First-principles data

DFT-LDA run on Au2CuSn in P4/mmm, No. 123 finished: mean atomic volume = 17 A^3/atom
vdW-DF-cx run on ZrMo3Se2Te6 in P3m1 finished: D(E) averaged from about 0.4 eV below to about 0.4 eV above EF = 0.282 states/eV per atom
PBEsol+D3 run on Sr2ZnPSb in Cmc21, No. 36, at a pressure of 4 GPa (remark: doubtful: the gap is so narrow that the bands may be crossed or inverted) finished: calculated energy gap = 0.1 eV
GAM run on AuCu2GaS4 in Ama2 (remark: doubtful: it includes the strain energy of another functional's geometry) finished: enthalpy of formation = -0.1 eV per atom
TM run on Hf3TiP4 in P-6m2, No. 187, P-6m2 chemical order, 50% hetero-pairs finished: D(E) averaged from about 0.4 eV below to about 0.4 eV above EF = 0.313 states/eV per atom
r2SCAN meta-GGA run on MgBe4SSe4 in R3m, No. 160, ε_biax = +1% in the (10-10) plane finished: harmonic mean of the directional hole effective masses = 0.638 mₑ, E_strain = 1.749 meV per atom, mean in-plane stress (negative in compression) = 1.577 GPa
HSE06 hybrid DFT run on ZnAl2B6 in P63/mmc, No. 194 (remark: doubtful: it includes the strain energy of another functional's geometry) finished: enthalpy of formation = 0.0 eV per atom
r2SCAN meta-GGA run on Fe3GeO4 in I-42m, No. 121, at a pressure of 1.5 GPa (remark: not the ground state) finished: calculated energy gap = 0.0 eV